Simulation summary

crystal & case & theory & remark & ¹⁷O quadrupolar coupling constant C_Q [MHz] & electric field gradient asymmetry parameter \\
\hline
low-density amorphous InGaZnO4 (5.53 g/cm³) & O atom (bonded to 2 In and 2 Ga; 2.80 Å from the defect) at an O vacancy holding one H (charge +1; as H on metal; the missing O was bonded to 3 In and 1 Ga; nearest metals Ga at 1.9 Å, In at 2.2 Å, In at 2.4 Å, In at 2.6 Å and Zn at 3.3 Å) & r2SCAN & such values missed their lab check; a learned potential made the glass; includes a lasting rearrangement of the glass & 3.37 & 0.71 \\